{"formula": "hexagonal ThFe2GeC", "sg": "P63/mmc", "xc": "DFT-r2SCAN", "K0 [GPa]": 119}
{"formula": "Fe6In7GaO21", "sg": "P63/m", "xc": "r2SCAN+U", "K0 [GPa]": 189}
{"formula": "tetragonal Ni2MoO5", "sg": "I41/amd", "xc": "r2SCAN+U", "K0 [GPa]": 125}
{"formula": "Sc4Fe3CuSn4", "sg": "Pm", "xc": "DFT-r2SCAN", "K0 [GPa]": 83}